rhombohedral In5N2As3 [R3m], +1.6% [0001] uniaxial strain | r2SCAN+D3(BJ)-ATM | DOS within ~0.2 eV of E_F 0.133 states/eV per atom
ZnSnN2 [P-6m2] | DFT (LDA) | DOS within ~0.2 eV of E_F 0.267 states/eV per atom | avg. Fermi velocity v_F 3.123 10⁵ m/s